{"compound": "P at the In site near the interface of pseudomorphic In0.5Ga0.5As on an InP(001) substrate", "system": "depth 3.8 Å in InP from interface 1, 4 P nearest neighbours", "method": "HSE06 hybrid DFT", "remark": "one site in one model; this method missed its lab check", "isotropic P-31 hyperfine parameter of the atom with the largest spin population, charge -1 [MHz]": 1403.7}